{"compound": "dissociation of adsorbed O2 into 2 O adatoms on the Al-terminated NiAl(100) surface", "method": "r²SCAN+rVV10//rev-vdW-DF2", "remark": "the same calculation in rev-vdW-DF2 missed its lab check; the path may rise further; it probably has a faster way to split; only an estimate, as no saddle converged", "activation barrier from the adsorbed reactant [eV]": 0.01, "energy of the transition state relative to the gas-phase reactant [eV]": -3.91}
{"compound": "step Ir(acac)(CO)2* → Ir(CO)2* + acac* on an Ir(211) slab carrying 6.6 preadsorbed CH3 per nm²", "system": "1.82 nm² cell, acac: acetylacetonate", "method": "RPBE//rev-vdW-DF2", "remark": "the reactant is unbound in this method, so this means little", "activation barrier from the adsorbed reactant [eV]": 0.00}
{"compound": "reaction Cu(Me-amd)* → Cu(CH3NC(CH3)NCH2)* + H* on Al-terminated θ-CuAl2(001) precovered with 6.2 C2H5 per nm²", "system": "1.46 nm² cell, Me-amd: N,N'-dimethylacetamidinate", "method": "rev-vdW-DF2", "remark": "this method missed its lab check on clean surfaces' barriers; the surface itself rearranges; the layer rearranges into a higher form than its reference, and a lower one may exist; the layer has a lower arrangement that the search missed", "activation barrier from the adsorbed reactant [eV]": 1.54}
{"compound": "reaction Hf(N(CH3)2)4* → Hf(N(CH3)2)3* + N(CH3)2* on Si-terminated HfSi(210) (axes b < c < a)", "method": "optB88-vdW//rev-vdW-DF2", "remark": "the same calculation in rev-vdW-DF2 missed its lab check", "activation barrier from the adsorbed reactant [eV]": 0.44, "energy of the transition state relative to the gas-phase reactant [eV]": -2.44}
{"compound": "the reaction Ru(chd)(CO)3* → Ru(chd)(CO)2* + CO* on Ru(10-15) precovered with 1.2 chd per nm²", "system": "1.69 nm² cell, chd: 1,3-cyclohexadiene", "method": "r²SCAN+rVV10//rev-vdW-DF2", "remark": "the same calculation in rev-vdW-DF2 missed its lab check on clean surfaces' barriers; an adsorbed state may be short-lived", "activation barrier from the adsorbed reactant [eV]": 0.02}
{"compound": "reaction Al(C2H5)(Cp)* → Al(C2H5)* + (Cp)* on Al/Ru-terminated RuAl(110)", "method": "RPBE//rev-vdW-DF2", "remark": "an adsorbate's ring lies on the surface, and has nearly left its metal", "activation barrier from the adsorbed reactant [eV]": 0.08}
{"compound": "reaction Rh(cod)(Cp)* → Rh(Cp)* + cod* on Rh(211) precovered with 1.1 (Cp) per nm²", "system": "1.78 nm² cell, cod: 1,5-cyclooctadiene", "method": "RPBE//rev-vdW-DF2", "remark": "an adsorbate's ring lies on the surface, and has nearly left its metal; DFT didn't follow the whole path; the reactant is unbound in this method, so this means little", "activation barrier from the adsorbed reactant [eV]": 0.14}
{"compound": "loss of one H atom from adsorbed CH2CHC to the surface, forming CHCHC* and H*, on Al-terminated Ni2Al3(10-11)", "method": "rev-vdW-DF2", "remark": "this method missed its lab check", "activation barrier from the adsorbed reactant [eV]": 1.07}
{"compound": "the reaction CH3CH2OH* → CH3CH2O* + H* on Mo(110) precovered with 1.8 CH2CHCHCH2 per nm²", "system": "1.12 nm² cell", "method": "r²SCAN+rVV10//rev-vdW-DF2", "remark": "the same calculation in rev-vdW-DF2 missed its lab check on clean surfaces' barriers; the layer has a lower arrangement that the search missed", "activation barrier from the adsorbed reactant [eV]": 0.25, "reverse activation barrier from the separately adsorbed products [eV]": 2.15, "energy of the transition state less that on the clean surface, both relative to the gas [eV]": 0.12}
{"compound": "SiH3CH3* dissociation to SiH2CH3* and H* on C54-phase TiSi2(131) with mixed Si/Ti termination (indexed with a < b < c)", "method": "optB88-vdW//rev-vdW-DF2", "remark": "the same calculation in rev-vdW-DF2 missed its lab check", "activation barrier from the adsorbed reactant [eV]": 0.11, "energy of the transition state relative to the gas-phase reactant [eV]": -0.99}
{"compound": "the reaction cyclo[CH(SiI3)CHCHCHCH]* → cyclo[CH(SiI2)CHCHCHCH]* + I* on Mo/Si-terminated tetragonal MoSi2(110)", "method": "rev-vdW-DF2", "remark": "this method missed its lab check; an earlier saddle may be higher", "activation barrier from the adsorbed reactant [eV]": 0.18, "energy of the transition state relative to the gas-phase reactant [eV]": -2.83}
{"compound": "SiI2CH2CHCH2(ads) → CH2CHCH2(ads) + SiI2(ads) on NiSi(010) (Ni–Si termination, axis order b < a < c)", "method": "rev-vdW-DF2", "remark": "this method missed its lab check; further bonds break past the saddle", "activation barrier from the adsorbed reactant [eV]": 1.42}